Relaxed structures from a DFT study of these cases:
- a 2-atom Re cluster on β-Si3N4(10-10) with 4.5 NH2 and 4.5 NH per nm²
- a single Re adatom on β-Si3N4(10-10) with 4.5 NH2 and 4.5 NH per nm²
- a 3-atom Re cluster on β-Si3N4(10-10) with 4.5 NH2 and 4.5 NH per nm²
- a 4-atom Re cluster on β-Si3N4(10-10) with 4.5 NH2 and 4.5 NH per nm²
- a 5-atom Re cluster on β-Si3N4(10-10) with 4.5 NH2 and 4.5 NH per nm²
- a 6-atom Re cluster on β-Si3N4(10-10) with 4.5 NH2 and 4.5 NH per nm²

They can include metastable forms and reference structures, such as a clean host or a free molecule. Learned potentials proposed many of the starting structures, and made any amorphous part.

A slab (H30N54Re6Si36, net moment 2 μB), relaxed in r2SCAN+rVV10 with the first 48 atoms held:
126
Lattice="11.5584 0 0 -1.5723 11.451 0 0 0 27.6" pbc="T T F"
H 10.956 0.417 2
H 8.768 2.326 2
H 6.58 4.234 2
H 4.391 6.142 2
H 2.203 8.051 2
H 0.014 9.96 2
H 4.838 0.961 3.159
H 2.649 2.87 3.159
H 0.461 4.778 3.159
H 9.831 6.686 3.159
H 7.642 8.595 3.159
H 5.454 10.504 3.159
Si 10.872 0.317 3.477
Si 8.683 2.225 3.477
Si 6.495 4.134 3.477
Si 4.306 6.042 3.477
Si 2.118 7.951 3.477
Si -0.071 9.859 3.477
N 5.232 0.477 3.956
N 9.247 0.663 3.975
N 3.044 2.386 3.956
N 7.058 2.571 3.975
N 0.855 4.294 3.956
N 4.87 4.48 3.975
N 10.225 6.203 3.956
N 2.681 6.388 3.975
N 8.037 8.111 3.956
N 0.493 8.297 3.975
N 5.848 10.02 3.956
N 9.863 10.205 3.975
N 0.355 1.511 4.179
N 9.725 3.42 4.179
N 7.536 5.328 4.179
N 5.348 7.237 4.179
N 3.159 9.145 4.179
N 0.971 11.054 4.179
Si 1.998 1.186 4.629
Si -0.19 3.095 4.629
Si 9.18 5.004 4.629
Si 6.991 6.912 4.629
Si 4.803 8.82 4.629
Si 2.614 10.729 4.629
Si 6.138 1.516 4.997
Si 3.95 3.425 4.997
Si 1.761 5.333 4.997
Si -0.427 7.242 4.997
Si 8.943 9.15 4.997
Si 6.754 11.059 4.997
N 7.246 0.59 5.946
N 5.072 2.516 5.929
N 2.889 4.42 5.929
N 0.684 6.313 5.947
N 10.063 8.238 5.959
N 7.878 10.144 5.958
N 2.115 1.293 6.36
N -0.096 3.187 6.358
N 9.272 5.09 6.361
N 7.085 6.993 6.362
N 4.903 8.902 6.361
N 2.719 10.811 6.358
Si 3.212 0.338 7.292
Si 1.016 2.252 7.291
Si 10.397 4.178 7.32
Si 8.214 6.084 7.322
Si 6.029 7.99 7.322
Si 3.844 9.894 7.32
Si 5.228 2.669 7.636
Si 3.029 4.587 7.637
Si 7.379 0.731 7.672
Si 0.815 6.454 7.673
Si 10.191 8.373 7.697
Si 8.004 10.28 7.695
N 6.836 2.321 8.115
N 4.664 4.241 8.097
N 2.465 6.131 8.117
N 9.006 0.408 8.155
N 0.274 8.022 8.158
N 9.643 9.951 8.221
N 4.135 1.455 8.276
N 1.988 3.327 8.276
N -0.189 5.208 8.289
N 9.15 7.147 8.285
N 6.944 9.072 8.285
N 4.722 11.007 8.288
N 0.123 1.242 8.364
N 9.508 3.164 8.403
N 7.323 5.064 8.423
N 5.133 6.975 8.422
N 2.952 8.881 8.402
N 0.752 10.773 8.365
Si 10.058 1.582 8.881
Si 7.877 3.474 8.886
Si 5.69 5.404 8.88
Si 3.481 7.309 8.887
Si 1.309 9.212 8.881
Si -0.849 11.162 8.905
H 4.661 0.9 8.959
H 1.356 3.773 8.95
H -0.346 5.186 9.293
H 9.078 7.035 9.287
H 6.899 8.938 9.285
H 4.742 10.832 9.289
Re 3.113 2.453 10.044
N 10.02 1.3 10.571
N 7.718 3.234 10.56
N 3.275 7.116 10.561
N 1.043 9.132 10.573
N 5.588 5.285 10.681
N -0.888 11.109 10.692
H 9.102 1.325 10.995
H 6.89 2.799 10.97
H 6.527 5.087 11.031
H 2.947 6.24 10.972
H 5.268 6.188 11.032
H 1.187 8.225 10.995
H -0.57 10.176 10.975
H 9.702 11.286 10.98
H 10.67 1.873 11.114
H 1.529 9.85 11.117
H 8.418 3.496 11.235
H 3.438 7.847 11.235
Re 2.001 1.174 11.702
Re 4.24 3.743 11.695
Re 4.427 1.315 11.808
Re 1.808 3.598 11.808
Re 3.129 2.469 13.469

A slab (H30N54Re6Si36, net moment 2 μB), relaxed in r2SCAN+rVV10 with the first 48 atoms held:
126
Lattice="11.5584 0 0 -1.5723 11.451 0 0 0 27.6" pbc="T T F"
H 10.956 0.417 2
H 8.768 2.326 2
H 6.58 4.234 2
H 4.391 6.142 2
H 2.203 8.051 2
H 0.014 9.96 2
H 4.838 0.961 3.159
H 2.649 2.87 3.159
H 0.461 4.778 3.159
H 9.831 6.686 3.159
H 7.642 8.595 3.159
H 5.454 10.504 3.159
Si 10.872 0.317 3.477
Si 8.683 2.225 3.477
Si 6.495 4.134 3.477
Si 4.306 6.042 3.477
Si 2.118 7.951 3.477
Si -0.071 9.859 3.477
N 5.232 0.477 3.956
N 9.247 0.663 3.975
N 3.044 2.386 3.956
N 7.058 2.571 3.975
N 0.855 4.294 3.956
N 4.87 4.48 3.975
N 10.225 6.203 3.956
N 2.681 6.388 3.975
N 8.037 8.111 3.956
N 0.493 8.297 3.975
N 5.848 10.02 3.956
N 9.863 10.205 3.975
N 0.355 1.511 4.179
N 9.725 3.42 4.179
N 7.536 5.328 4.179
N 5.348 7.237 4.179
N 3.159 9.145 4.179
N 0.971 11.054 4.179
Si 1.998 1.186 4.629
Si -0.19 3.095 4.629
Si 9.18 5.004 4.629
Si 6.991 6.912 4.629
Si 4.803 8.82 4.629
Si 2.614 10.729 4.629
Si 6.138 1.516 4.997
Si 3.95 3.425 4.997
Si 1.761 5.333 4.997
Si -0.427 7.242 4.997
Si 8.943 9.15 4.997
Si 6.754 11.059 4.997
N 7.253 0.595 5.95
N 5.074 2.516 5.943
N 10.064 8.236 5.95
N 7.875 10.138 5.948
N 2.874 4.412 5.951
N 0.689 6.331 5.953
N 2.704 10.797 6.349
N 2.086 1.27 6.351
N -0.082 3.183 6.36
N 9.302 5.104 6.358
N 7.114 7.026 6.357
N 4.912 8.917 6.351
Si 3.233 0.372 7.285
Si 1.054 2.284 7.318
Si 10.426 4.192 7.311
Si 8.235 6.102 7.304
Si 6.047 8.018 7.307
Si 3.86 9.92 7.303
Si 7.371 0.725 7.681
Si 5.191 2.635 7.676
Si 3.004 4.53 7.683
Si 0.819 6.452 7.683
Si 10.193 8.369 7.672
Si 7.992 10.276 7.674
N 9.02 0.405 8.138
N 4.152 1.423 8.234
N 6.841 2.316 8.153
N 4.652 4.221 8.15
N 2.457 6.116 8.155
N 0.272 8.04 8.175
N 9.641 9.949 8.152
N 1.96 3.335 8.304
N -0.222 5.247 8.309
N 9.159 7.159 8.276
N 6.958 9.073 8.294
N 4.767 10.971 8.284
N 0.139 1.26 8.399
N 9.52 3.163 8.39
N 7.324 5.069 8.361
N 5.143 6.989 8.375
N 2.961 8.876 8.367
N 0.742 10.789 8.354
Si 10.055 1.583 8.837
Si 7.884 3.502 8.816
Si 5.687 5.416 8.836
Si 3.505 7.303 8.832
Si 1.34 9.243 8.803
Si -0.871 11.146 8.813
H 4.2 1.175 9.236
H 0.084 4.832 9.18
H 6.63 9.2 9.243
H 2.111 3.046 9.276
H 9.202 6.941 9.26
H 4.6 10.972 9.296
N 9.918 1.334 10.547
N 3.269 7.178 10.548
N 7.81 3.473 10.623
N 5.637 5.283 10.559
N 1.397 9.206 10.576
N -1.091 11.043 10.606
H 11.139 0.128 10.753
H 1.939 8.351 10.821
H 9.015 1.026 10.916
H 7.289 4.34 10.858
H 3.171 6.244 10.922
H -1.308 10.095 10.92
H 8.757 3.545 10.99
H 5.031 4.579 10.974
H 5.628 6.129 11.107
H 3.878 7.731 11.144
H 0.512 9.138 11.065
H 10.388 1.962 11.19
Re 2.575 10.97 11.399
Re 4.359 1.863 11.486
Re 1.963 0.542 11.833
Re 6.603 2.155 11.942
Re 4.81 11.355 12.107
Re 2.26 2.691 12.157

A slab (H30N54Re6Si36, net moment 2 μB), relaxed in r2SCAN+rVV10 with the first 48 atoms held:
126
Lattice="11.5584 0 0 -1.5723 11.451 0 0 0 27.6" pbc="T T F"
H 10.956 0.417 2
H 8.768 2.326 2
H 6.58 4.234 2
H 4.391 6.142 2
H 2.203 8.051 2
H 0.014 9.96 2
H 4.838 0.961 3.159
H 2.649 2.87 3.159
H 0.461 4.778 3.159
H 9.831 6.686 3.159
H 7.642 8.595 3.159
H 5.454 10.504 3.159
Si 10.872 0.317 3.477
Si 8.683 2.225 3.477
Si 6.495 4.134 3.477
Si 4.306 6.042 3.477
Si 2.118 7.951 3.477
Si -0.071 9.859 3.477
N 5.232 0.477 3.956
N 9.247 0.663 3.975
N 3.044 2.386 3.956
N 7.058 2.571 3.975
N 0.855 4.294 3.956
N 4.87 4.48 3.975
N 10.225 6.203 3.956
N 2.681 6.388 3.975
N 8.037 8.111 3.956
N 0.493 8.297 3.975
N 5.848 10.02 3.956
N 9.863 10.205 3.975
N 0.355 1.511 4.179
N 9.725 3.42 4.179
N 7.536 5.328 4.179
N 5.348 7.237 4.179
N 3.159 9.145 4.179
N 0.971 11.054 4.179
Si 1.998 1.186 4.629
Si -0.19 3.095 4.629
Si 9.18 5.004 4.629
Si 6.991 6.912 4.629
Si 4.803 8.82 4.629
Si 2.614 10.729 4.629
Si 6.138 1.516 4.997
Si 3.95 3.425 4.997
Si 1.761 5.333 4.997
Si -0.427 7.242 4.997
Si 8.943 9.15 4.997
Si 6.754 11.059 4.997
N 7.248 0.587 5.947
N 0.68 6.315 5.945
N 10.065 8.242 5.929
N 7.881 10.145 5.929
N 5.069 2.513 5.959
N 2.884 4.418 5.958
N 2.095 1.269 6.362
N -0.086 3.178 6.361
N 9.287 5.087 6.358
N 7.109 7.019 6.36
N 4.897 8.911 6.357
N 2.708 10.814 6.361
Si 3.223 0.359 7.322
Si 1.039 2.267 7.323
Si 10.412 4.169 7.32
Si 8.207 6.065 7.291
Si 6.01 7.978 7.29
Si 3.834 9.905 7.32
Si 10.224 8.396 7.636
Si 8.021 10.312 7.637
Si 7.381 0.73 7.673
Si 5.198 2.648 7.697
Si 3.012 4.555 7.694
Si 0.814 6.457 7.67
N 9.031 0.406 8.116
N 0.274 8.047 8.117
N 9.657 9.968 8.099
N 6.84 2.298 8.159
N 4.651 4.228 8.219
N 2.442 6.134 8.151
N 4.156 1.425 8.286
N 1.952 3.349 8.285
N -0.269 5.282 8.287
N 9.132 7.182 8.275
N 6.984 9.05 8.273
N 4.801 10.939 8.287
N 0.143 1.252 8.426
N 9.519 3.156 8.403
N 7.32 5.05 8.365
N 5.118 6.971 8.367
N 2.948 8.89 8.407
N 0.758 10.789 8.419
Si 10.047 1.583 8.886
Si 7.876 3.488 8.88
Si 5.719 5.438 8.903
Si 3.492 7.305 8.877
Si 1.316 9.203 8.885
Si -0.874 11.132 8.881
H 9.65 6.629 8.967
H 6.376 9.467 8.987
H 4.146 1.26 9.283
H 1.937 3.19 9.282
H -0.256 5.113 9.289
H 4.687 10.878 9.296
Re 8.117 8.18 10.044
N 9.815 1.381 10.555
N 7.614 3.41 10.574
N 3.44 7.008 10.565
N 1.153 8.993 10.565
N 5.685 5.382 10.69
N -0.964 11.001 10.681
H 9.537 0.482 10.953
H 7.784 2.502 10.987
H 6.017 4.45 10.97
H 4.717 5.55 10.982
H 2.52 6.96 10.981
H 0.36 8.493 10.971
H -0.029 10.735 11.005
H 0.357 0.463 11.055
H 8.108 4.126 11.111
H 4.057 7.59 11.135
H 10.058 2.072 11.249
H 1.9 9.163 11.22
Re 6.988 6.907 11.7
Re 9.23 9.476 11.703
Re 9.415 7.049 11.821
Re 6.798 9.329 11.793
Re 8.106 8.207 13.471

A slab (H30N54Re6Si36, net moment 2 μB), relaxed in PBEsol with the first 48 atoms held:
126
Lattice="11.5584 0 0 -1.5723 11.451 0 0 0 27.6" pbc="T T F"
H 10.956 0.417 2
H 8.768 2.326 2
H 6.58 4.234 2
H 4.391 6.142 2
H 2.203 8.051 2
H 0.014 9.96 2
H 4.838 0.961 3.159
H 2.649 2.87 3.159
H 0.461 4.778 3.159
H 9.831 6.686 3.159
H 7.642 8.595 3.159
H 5.454 10.504 3.159
Si 10.872 0.317 3.477
Si 8.683 2.225 3.477
Si 6.495 4.134 3.477
Si 4.306 6.042 3.477
Si 2.118 7.951 3.477
Si -0.071 9.859 3.477
N 5.232 0.477 3.956
N 9.247 0.663 3.975
N 3.044 2.386 3.956
N 7.058 2.571 3.975
N 0.855 4.294 3.956
N 4.87 4.48 3.975
N 10.225 6.203 3.956
N 2.681 6.388 3.975
N 8.037 8.111 3.956
N 0.493 8.297 3.975
N 5.848 10.02 3.956
N 9.863 10.205 3.975
N 0.355 1.511 4.179
N 9.725 3.42 4.179
N 7.536 5.328 4.179
N 5.348 7.237 4.179
N 3.159 9.145 4.179
N 0.971 11.054 4.179
Si 1.998 1.186 4.629
Si -0.19 3.095 4.629
Si 9.18 5.004 4.629
Si 6.991 6.912 4.629
Si 4.803 8.82 4.629
Si 2.614 10.729 4.629
Si 6.138 1.516 4.997
Si 3.95 3.425 4.997
Si 1.761 5.333 4.997
Si -0.427 7.242 4.997
Si 8.943 9.15 4.997
Si 6.754 11.059 4.997
N 5.075 2.516 5.946
N 7.254 0.594 5.956
N 2.874 4.414 5.959
N 0.695 6.337 5.96
N 10.067 8.241 5.955
N 7.879 10.141 5.954
N 2.091 1.274 6.358
N -0.078 3.186 6.368
N 9.306 5.104 6.365
N 7.125 7.033 6.364
N 4.92 8.922 6.357
N 2.712 10.807 6.355
Si 3.249 0.388 7.301
Si 1.066 2.295 7.33
Si 10.438 4.205 7.326
Si 8.249 6.114 7.319
Si 6.062 8.032 7.32
Si 3.876 9.936 7.315
Si 7.378 0.735 7.691
Si 5.201 2.646 7.68
Si 3.013 4.541 7.694
Si 0.829 6.466 7.694
Si 10.206 8.382 7.681
Si 8.005 10.289 7.682
N 9.034 0.421 8.149
N 6.858 2.336 8.143
N 4.666 4.237 8.15
N 2.47 6.129 8.176
N 0.287 8.057 8.189
N 9.657 9.966 8.161
N 4.157 1.445 8.259
N 1.961 3.352 8.335
N -0.212 5.26 8.339
N 9.18 7.165 8.3
N 6.973 9.086 8.314
N 4.776 10.984 8.313
N 0.155 1.278 8.431
N 9.54 3.182 8.432
N 7.345 5.088 8.4
N 5.165 7.004 8.408
N 2.978 8.89 8.386
N 0.761 10.807 8.385
Si 7.895 3.509 8.846
Si 1.358 9.259 8.833
Si -0.856 11.159 8.844
Si 10.068 1.595 8.864
Si 5.7 5.424 8.86
Si 3.522 7.319 8.858
H 0.189 4.77 9.142
H 4.178 1.252 9.291
H 2.147 3.024 9.303
H 9.344 6.846 9.252
H 6.618 9.231 9.261
H 4.573 11.003 9.333
N 9.933 1.315 10.583
N 5.619 5.227 10.585
N 3.292 7.218 10.585
N 1.418 9.188 10.61
N -1.106 11.047 10.64
N 7.771 3.442 10.65
H 11.107 0.172 10.767
H 1.991 8.314 10.818
H 9.002 1.019 10.934
H 7.134 4.268 10.862
H -1.351 10.09 10.94
H 8.702 3.623 11.049
H 4.996 4.494 10.957
H 3.231 6.28 10.986
H 0.524 9.092 11.099
H 10.379 1.973 11.229
H 5.615 6.055 11.178
H 3.892 7.821 11.161
Re 2.596 10.894 11.472
Re 4.408 1.762 11.564
Re 1.955 0.479 11.846
Re 6.665 1.989 11.877
Re 2.292 2.622 12.106
Re 4.845 11.185 12.072

A slab (H30N54Re6Si36, net moment 2 μB), relaxed in rev-vdW-DF2 with the first 48 atoms held:
126
Lattice="11.5584 0 0 -1.5723 11.451 0 0 0 27.6" pbc="T T F"
H 10.956 0.417 2
H 8.768 2.326 2
H 6.58 4.234 2
H 4.391 6.142 2
H 2.203 8.051 2
H 0.014 9.96 2
H 4.838 0.961 3.159
H 2.649 2.87 3.159
H 0.461 4.778 3.159
H 9.831 6.686 3.159
H 7.642 8.595 3.159
H 5.454 10.504 3.159
Si 10.872 0.317 3.477
Si 8.683 2.225 3.477
Si 6.495 4.134 3.477
Si 4.306 6.042 3.477
Si 2.118 7.951 3.477
Si -0.071 9.859 3.477
N 5.232 0.477 3.956
N 9.247 0.663 3.975
N 3.044 2.386 3.956
N 7.058 2.571 3.975
N 0.855 4.294 3.956
N 4.87 4.48 3.975
N 10.225 6.203 3.956
N 2.681 6.388 3.975
N 8.037 8.111 3.956
N 0.493 8.297 3.975
N 5.848 10.02 3.956
N 9.863 10.205 3.975
N 0.355 1.511 4.179
N 9.725 3.42 4.179
N 7.536 5.328 4.179
N 5.348 7.237 4.179
N 3.159 9.145 4.179
N 0.971 11.054 4.179
Si 1.998 1.186 4.629
Si -0.19 3.095 4.629
Si 9.18 5.004 4.629
Si 6.991 6.912 4.629
Si 4.803 8.82 4.629
Si 2.614 10.729 4.629
Si 6.138 1.516 4.997
Si 3.95 3.425 4.997
Si 1.761 5.333 4.997
Si -0.427 7.242 4.997
Si 8.943 9.15 4.997
Si 6.754 11.059 4.997
N 7.254 0.595 5.96
N 5.075 2.516 5.952
N 2.874 4.413 5.962
N 0.691 6.332 5.964
N 10.065 8.236 5.96
N 7.877 10.139 5.958
N 2.087 1.271 6.362
N -0.083 3.184 6.371
N 9.302 5.105 6.368
N 7.114 7.026 6.367
N 4.914 8.92 6.362
N 2.708 10.804 6.361
Si 3.247 0.388 7.31
Si 1.063 2.295 7.338
Si 10.436 4.204 7.332
Si 8.243 6.113 7.325
Si 6.057 8.029 7.328
Si 3.871 9.934 7.325
Si 7.382 0.742 7.698
Si 5.206 2.652 7.691
Si 3.017 4.546 7.699
Si 0.834 6.47 7.7
Si 10.207 8.385 7.688
Si 8.006 10.292 7.69
N 9.038 0.427 8.155
N 6.862 2.342 8.165
N 4.67 4.243 8.165
N 2.477 6.137 8.175
N 0.291 8.063 8.194
N 9.66 9.97 8.169
N 4.163 1.444 8.267
N 1.97 3.35 8.332
N -0.21 5.264 8.332
N 9.169 7.176 8.302
N 6.971 9.088 8.322
N 4.778 10.987 8.317
N 9.543 3.188 8.447
N 7.345 5.095 8.42
N 5.165 7.012 8.43
N 2.981 8.898 8.418
N 0.765 10.815 8.411
N 0.158 1.283 8.453
Si 10.069 1.599 8.885
Si 7.899 3.518 8.871
Si 5.7 5.431 8.885
Si 3.521 7.321 8.882
Si 1.356 9.261 8.855
Si -0.856 11.161 8.862
H 0.05 4.877 9.239
H 4.172 1.261 9.294
H 2.111 3.06 9.315
H 9.161 6.995 9.304
H 6.631 9.217 9.277
H 4.584 10.993 9.334
N 9.914 1.319 10.599
N 5.618 5.254 10.612
N 3.273 7.182 10.605
N 1.393 9.193 10.64
N 7.798 3.452 10.683
N -1.102 11.027 10.663
H 11.112 0.113 10.805
H 7.204 4.286 10.922
H 1.941 8.323 10.869
H 8.993 1.012 10.951
H 4.999 4.535 11.005
H 3.183 6.238 10.981
H -1.318 10.062 10.959
H 8.739 3.597 11.072
H 0.49 9.101 11.112
H 5.629 6.088 11.195
H 3.875 7.751 11.21
H 10.37 1.956 11.259
Re 4.389 1.787 11.61
Re 2.584 10.904 11.557
Re 1.927 0.519 11.924
Re 6.656 1.99 11.938
Re 2.256 2.676 12.15
Re 4.843 11.171 12.136

A slab (H30N54Re6Si36, net moment 2 μB), relaxed in PBEsol with the first 48 atoms held:
126
Lattice="11.5584 0 0 -1.5723 11.451 0 0 0 27.6" pbc="T T F"
H 10.956 0.417 2
H 8.768 2.326 2
H 6.58 4.234 2
H 4.391 6.142 2
H 2.203 8.051 2
H 0.014 9.96 2
H 4.838 0.961 3.159
H 2.649 2.87 3.159
H 0.461 4.778 3.159
H 9.831 6.686 3.159
H 7.642 8.595 3.159
H 5.454 10.504 3.159
Si 10.872 0.317 3.477
Si 8.683 2.225 3.477
Si 6.495 4.134 3.477
Si 4.306 6.042 3.477
Si 2.118 7.951 3.477
Si -0.071 9.859 3.477
N 5.232 0.477 3.956
N 9.247 0.663 3.975
N 3.044 2.386 3.956
N 7.058 2.571 3.975
N 0.855 4.294 3.956
N 4.87 4.48 3.975
N 10.225 6.203 3.956
N 2.681 6.388 3.975
N 8.037 8.111 3.956
N 0.493 8.297 3.975
N 5.848 10.02 3.956
N 9.863 10.205 3.975
N 0.355 1.511 4.179
N 9.725 3.42 4.179
N 7.536 5.328 4.179
N 5.348 7.237 4.179
N 3.159 9.145 4.179
N 0.971 11.054 4.179
Si 1.998 1.186 4.629
Si -0.19 3.095 4.629
Si 9.18 5.004 4.629
Si 6.991 6.912 4.629
Si 4.803 8.82 4.629
Si 2.614 10.729 4.629
Si 6.138 1.516 4.997
Si 3.95 3.425 4.997
Si 1.761 5.333 4.997
Si -0.427 7.242 4.997
Si 8.943 9.15 4.997
Si 6.754 11.059 4.997
N 10.068 8.244 5.934
N 7.881 10.146 5.936
N 7.248 0.588 5.956
N 5.071 2.516 5.968
N 2.888 4.424 5.965
N 0.682 6.317 5.953
N 2.096 1.266 6.368
N -0.081 3.179 6.368
N 9.295 5.09 6.364
N 7.112 7.021 6.364
N 4.897 8.913 6.362
N 2.711 10.814 6.367
Si 3.23 0.364 7.334
Si 1.047 2.272 7.336
Si 10.421 4.175 7.333
Si 8.214 6.072 7.3
Si 6.016 7.985 7.299
Si 3.841 9.911 7.333
Si 10.231 8.404 7.646
Si 7.386 0.734 7.687
Si 5.205 2.657 7.71
Si 3.02 4.564 7.707
Si 0.822 6.465 7.681
Si 8.024 10.317 7.651
N 9.039 0.416 8.13
N 0.285 8.059 8.125
N 9.667 9.978 8.106
N 6.848 2.306 8.179
N 4.659 4.238 8.24
N 2.449 6.145 8.17
N 4.155 1.435 8.307
N 1.95 3.362 8.307
N -0.276 5.3 8.314
N 9.146 7.182 8.3
N 6.996 9.047 8.29
N 4.809 10.941 8.31
N 9.533 3.164 8.43
N 7.33 5.055 8.38
N 5.124 6.979 8.382
N 2.958 8.902 8.437
N 0.156 1.262 8.458
N 0.771 10.8 8.453
Si 10.056 1.587 8.918
Si 7.887 3.496 8.91
Si 5.733 5.452 8.931
H 9.724 6.586 8.927
Si 3.502 7.315 8.908
Si 1.322 9.208 8.917
Si -0.868 11.135 8.908
H 6.398 9.446 9.046
H 4.209 1.209 9.299
H 2.038 3.112 9.29
H -0.186 5.063 9.307
H 4.735 10.839 9.331
Re 8.147 8.168 10.028
N 9.81 1.37 10.591
N 7.622 3.441 10.611
N 3.475 7.015 10.604
N 1.14 8.972 10.598
N 5.697 5.397 10.723
N -0.969 10.993 10.714
H 9.536 0.446 10.978
H 7.831 2.536 11.04
H 6.035 4.449 10.997
H 4.711 5.597 10.996
H 2.546 7.023 11.032
H 0.301 8.506 10.992
H -0.02 10.729 11.036
H 0.33 0.468 11.077
H 8.112 4.197 11.125
H 4.128 7.608 11.148
H 10.056 2.063 11.295
H 1.866 9.178 11.28
Re 7.001 6.906 11.684
Re 9.236 9.489 11.691
Re 9.43 7.06 11.832
Re 6.803 9.332 11.763
Re 8.098 8.224 13.458

A slab (H30N54Re6Si36, net moment 2 μB), relaxed in rev-vdW-DF2 with the first 48 atoms held:
126
Lattice="11.5584 0 0 -1.5723 11.451 0 0 0 27.6" pbc="T T F"
H 10.956 0.417 2
H 8.768 2.326 2
H 6.58 4.234 2
H 4.391 6.142 2
H 2.203 8.051 2
H 0.014 9.96 2
H 4.838 0.961 3.159
H 2.649 2.87 3.159
H 0.461 4.778 3.159
H 9.831 6.686 3.159
H 7.642 8.595 3.159
H 5.454 10.504 3.159
Si 10.872 0.317 3.477
Si 8.683 2.225 3.477
Si 6.495 4.134 3.477
Si 4.306 6.042 3.477
Si 2.118 7.951 3.477
Si -0.071 9.859 3.477
N 5.232 0.477 3.956
N 9.247 0.663 3.975
N 3.044 2.386 3.956
N 7.058 2.571 3.975
N 0.855 4.294 3.956
N 4.87 4.48 3.975
N 10.225 6.203 3.956
N 2.681 6.388 3.975
N 8.037 8.111 3.956
N 0.493 8.297 3.975
N 5.848 10.02 3.956
N 9.863 10.205 3.975
N 0.355 1.511 4.179
N 9.725 3.42 4.179
N 7.536 5.328 4.179
N 5.348 7.237 4.179
N 3.159 9.145 4.179
N 0.971 11.054 4.179
Si 1.998 1.186 4.629
Si -0.19 3.095 4.629
Si 9.18 5.004 4.629
Si 6.991 6.912 4.629
Si 4.803 8.82 4.629
Si 2.614 10.729 4.629
Si 6.138 1.516 4.997
Si 3.95 3.425 4.997
Si 1.761 5.333 4.997
Si -0.427 7.242 4.997
Si 8.943 9.15 4.997
Si 6.754 11.059 4.997
N 10.066 8.243 5.941
N 7.882 10.146 5.941
N 7.249 0.588 5.957
N 5.07 2.514 5.969
N 2.885 4.419 5.968
N 0.681 6.317 5.956
N 2.095 1.269 6.372
N -0.087 3.178 6.371
N 9.288 5.088 6.368
N 7.111 7.021 6.371
N 4.898 8.914 6.367
N 2.709 10.815 6.37
Si 3.23 0.367 7.341
Si 1.046 2.275 7.342
Si 10.419 4.177 7.341
Si 8.215 6.073 7.313
Si 6.017 7.988 7.312
Si 3.841 9.914 7.34
Si 7.392 0.742 7.69
Si 5.209 2.661 7.714
Si 3.023 4.568 7.711
Si 0.825 6.469 7.689
Si 10.234 8.409 7.657
Si 8.032 10.325 7.656
N 9.046 0.425 8.136
N 0.288 8.063 8.141
N 9.672 9.985 8.123
N 6.855 2.315 8.178
N 4.666 4.244 8.239
N 2.457 6.151 8.171
N 4.167 1.433 8.312
N 1.961 3.36 8.311
N -0.262 5.293 8.316
N 9.14 7.192 8.311
N 6.993 9.061 8.308
N 4.813 10.947 8.316
N 7.336 5.066 8.412
N 5.131 6.989 8.414
N 0.158 1.272 8.473
N 9.536 3.175 8.452
N 2.963 8.909 8.454
N 0.775 10.807 8.466
Si 10.059 1.596 8.935
Si 7.887 3.499 8.928
Si 3.502 7.319 8.924
Si 1.327 9.217 8.934
Si -0.861 11.147 8.929
Si 5.73 5.451 8.95
H 9.666 6.631 9.006
H 6.375 9.485 9.025
H 4.141 1.277 9.319
H 1.929 3.21 9.318
H -0.248 5.119 9.327
H 4.688 10.892 9.334
Re 8.117 8.181 10.082
N 9.811 1.374 10.608
N 7.605 3.403 10.627
N 3.432 7.005 10.62
N 1.148 8.99 10.619
N 5.674 5.378 10.747
N -0.956 11.016 10.74
H 9.517 0.463 10.995
H 7.765 2.479 11.033
H 6 4.434 11.025
H 4.693 5.553 11.024
H 2.496 6.96 11.022
H 0.336 8.494 11.018
H 0.349 0.487 11.109
H -0.011 10.765 11.07
H 8.107 4.113 11.183
H 4.043 7.598 11.202
H 10.045 2.065 11.317
H 1.885 9.183 11.292
Re 6.987 6.895 11.75
Re 6.788 9.334 11.846
Re 9.237 9.489 11.751
Re 9.43 7.045 11.867
Re 8.112 8.206 13.53
